clean (111) surface of iridium, surface Ir atom (bonded to 9 Ir, and to C of the adsorbate; 0.2 Å above the adsorbate-free surface's top heavy atom) beside reacted Co(CO)3(NO) (split into C2CoNO3 (on Ir) and CO (on Ir)), coverage 0.98 per nm² / r2SCAN ΔSCF on r2SCAN+rVV10 geometries (remark: its lab check passed, but had no case like this; other products may be lower) / Ir 4f7/2 core-level binding energy relative to E_F (calibrated against one experimental peak): 61.15 eV / Ir 4f7/2 core-level shift with respect to the substrate line: 0.34 eV / initial-state contribution to the Ir 4f7/2 core-level shift relative to the substrate peak: -0.02 eV / relaxation contribution to the Ir 4f7/2 chemical shift with respect to the substrate peak: 0.36 eV